Calculated properties

Ge3S2Te in P-3m1 by DFT-r2SCAN (remark: doubtful: the gap is so narrow that the bands may be inverted) → harmonic average of the effective mass of holes over crystal directions 0.029 mₑ
CsRbN3I in P4212 by rMS-RPBEl → calculated E_gap 4.37 eV
Ca4Ir2Pt2C3N in Fmmm by DFT-PBEsol → B0 102 GPa
RuIr2 in P-3m1 by PET-OMAD-S (machine-learned potential) (remark: without LO-TO splitting) → highest-frequency Γ mode without LO–TO splitting 225 cm⁻¹
InB3P2Sb2 in P-4m2 by DFT-r2SCAN → D_calc 5.205 g/cm³, average nearest-neighbour interatomic distance 2.208 Å, lattice constant a 3.658 Å, unit-cell edge length c 10.79 Å, average of the 4 shortest interatomic distances from the B site 2.208 Å
Zr3Ga in Pm-3n by DFT-r2SCAN → ΔEf -0.33 eV atom⁻¹
Ba2TlIO6 in R-3 by DFT-r2SCAN (remark: doubtful: two programs disagree under PBEsol) → harmonic average of the effective mass of holes over crystal directions 1.119 mₑ
Ta4Mn in I4/m by DFT-r2SCAN → lattice constant a 7.274 Å, unit-cell edge length c 3.130 Å, D_calc 15.62 g/cm³, average nearest-neighbour interatomic distance 2.681 Å
CaZnP in C2/m, +3% uniaxial strain parallel to [010] by MS-PBEl → calculated minimum direct band gap 0.962 eV
CdSbP in C2, +1% uniaxial strain along [100] by DFT-HSE06 → calculated minimum direct band gap 1.368 eV, ΔE vs. the undeformed cell 0.493 meV atom⁻¹, axial stress under uniaxial loading (tensile positive) 0.584 GPa
V2Co3Ni in Cmmm, at 2.5 GPa by r²SCAN+rVV10 → volume per atom 10.7 A^3/atom
Ba2RuH6 in Fm-3m by DFT-PBEsol (remark: without LO-TO splitting) → highest-frequency Γ mode without LO–TO splitting 1735 cm⁻¹